Computed values

Crystal, System, Method, Remark, Result
a-In–Ga–Zn–O with cation ratio In:Ga:Zn = 1:3:6, "O atom (bonded to 3 Zn; 3.62 Å from the defect) at interstitial H (charge -1; as a hydroxyl; nearest metals Ga at 2.3 Å, Zn at 2.4 Å, Zn at 2.7 Å, Zn at 2.8 Å and In at 3.0 Å)", DFT (r2SCAN), "such values missed their lab check; a learned potential made the glass; metals trap two of the electrons, and in HSE06 such forms are almost never as stable as charge +1", NQCC C_Q for ¹⁷O 4.12 MHz; asymmetry parameter of the nuclear quadrupole interaction 0.20
a-InGaZnO₄, "O atom (bonded to 2 In, 1 Ga and 1 Zn; 2.83 Å from the defect) at interstitial H (charge -1; as H on metal; nearest metals In at 1.9 Å, In at 1.9 Å, Ga at 2.8 Å, Ga at 2.8 Å and Zn at 3.2 Å)", DFT (r2SCAN), such values missed their lab check; a learned potential made the glass; usually not the lowest form at this charge; includes a lasting rearrangement of the glass, NQCC C_Q for ¹⁷O 3.40 MHz; asymmetry parameter of the nuclear quadrupole interaction 0.53
amorphous In-Ga-Zn oxide (In:Ga:Zn = 1:3:2), "O atom (bonded to 1 In, 1 Ga and 1 Zn at 1.80 to 2.02 Å), defect-free, quenched sample 7", LAK on r2SCAN geometries, such values missed their lab check; a learned potential made the glass, NQCC C_Q for ¹⁷O 4.88 MHz
amorphous Ga2O3, "O atom (bonded to 3 Ga; to 4 Ga without the defect; 2.69 Å from the defect) at an O vacancy (charge +2; the missing O was bonded to 4 Ga; nearest metals Ga at 1.9 Å, Ga at 2.1 Å, Ga at 2.4 Å, Ga at 2.6 Å and Ga at 3.1 Å)", LAK on r2SCAN geometries, such values missed their lab check; a learned potential made the glass, NQCC C_Q for ¹⁷O 5.16 MHz
amorphous In-Zn oxide (In:Zn = 1:1), "O atom (bonded to 3 In at 2.11 to 2.22 Å), defect-free, quenched sample 4", DFT (r2SCAN), such values missed their lab check; a learned potential made the glass, NQCC C_Q for ¹⁷O 3.05 MHz; asymmetry parameter of the nuclear quadrupole interaction 0.79
amorphous In-Ga-Zn oxide (In:Ga:Zn = 2:1:1), "O atom (bonded to 1 In and 3 Zn; 3.12 Å from the defect) (the lower in coupling of 2 such) at interstitial H (charge -1; as H on metal; nearest metals Zn at 1.6 Å, In at 2.1 Å, Ga at 2.7 Å, Zn at 2.8 Å and In at 3.2 Å)", LAK on r2SCAN geometries, such values missed their lab check; a learned potential made the glass; usually not the lowest form at this charge, NQCC C_Q for ¹⁷O -2.48 MHz
amorphous In-Zn-O with In:Zn = 1:2, "O atom (bonded to 1 In and 3 Zn at 1.95 to 2.32 Å), melt-quench model no. 1, without defects", DFT (r2SCAN), such values missed their lab check; a learned potential made the glass, NQCC C_Q for ¹⁷O -1.92 MHz; asymmetry parameter of the nuclear quadrupole interaction 0.63
amorphous In-Ga-Zn oxide (In:Ga:Zn = 1:2:1), "O atom (bonded to 2 In and 2 Zn; 3.28 Å from the defect) at an O vacancy holding one H (charge +1; as H on metal; the missing O was bonded to 1 In, 2 Ga and 1 Zn; nearest metals Zn at 1.9 Å, In at 2.0 Å, Ga at 2.4 Å, Ga at 2.9 Å and Ga at 3.2 Å)", HSE06 on r2SCAN geometries, such values missed their lab check; a learned potential made the glass; includes a lasting rearrangement of the glass, NQCC C_Q for ¹⁷O -2.51 MHz
amorphous In-Ga-Zn oxide (In:Ga:Zn = 1:1:2), "O atom (bonded to 1 In, 1 Ga and 1 Zn; 2.82 Å from the defect) at an O vacancy holding two H (charge 0; as two H on metals; the missing O was bonded to 2 In and 2 Zn; nearest metals Zn at 1.8 Å, In at 2.2 Å, In at 2.4 Å, Zn at 3.0 Å and Ga at 3.4 Å)", HSE06 on r2SCAN geometries, such values missed their lab check; a learned potential made the glass, NQCC C_Q for ¹⁷O 3.18 MHz
a-In–Ga–Zn–O with cation ratio In:Ga:Zn = 4:2:3, "O atom (bonded to 3 In; 3.11 Å from the defect) at an O vacancy holding one H (charge -1; as H on metal; the missing O was bonded to 1 In, 1 Ga and 1 Zn; nearest metals Zn at 1.8 Å, In at 1.8 Å, In at 2.8 Å, In at 2.9 Å and Ga at 3.1 Å)", HSE06 on r2SCAN geometries, "such values missed their lab check; a learned potential made the glass; metals trap two of the electrons, and in HSE06 such forms are almost never as stable as charge +1", NQCC C_Q for ¹⁷O 3.85 MHz
amorphous In-Zn oxide (In:Zn = 2:1), "O atom (bonded to 3 In and 1 Zn; 3.20 Å from the defect) at an O vacancy holding one H (charge -1; as H on metal; the missing O was bonded to 3 In; nearest metals In at 1.5 Å, In at 2.1 Å, In at 2.4 Å, Zn at 2.4 Å and In at 3.6 Å)", DFT (r2SCAN), "such values missed their lab check; a learned potential made the glass; it may ionize in a larger cell; metals trap two of the electrons, and in HSE06 such forms are almost never as stable as charge +1; includes a lasting rearrangement of the glass", NQCC C_Q for ¹⁷O -3.40 MHz; asymmetry parameter of the nuclear quadrupole interaction 0.40
amorphous In-Zn oxide (In:Zn = 1:3), "O atom (bonded to 4 Zn; to 1 In and 3 Zn without the defect; 3.57 Å from the defect) at an O vacancy holding two H (charge +2; as one H on metal and a hydroxyl; the missing O was bonded to 1 In and 3 Zn; nearest metals Zn at 1.9 Å, Zn at 1.9 Å, In at 2.4 Å, Zn at 2.5 Å and Zn at 3.0 Å)", LAK on r2SCAN geometries, "such values missed their lab check; a learned potential made the glass; the sign means little, as η is near 1", NQCC C_Q for ¹⁷O 1.53 MHz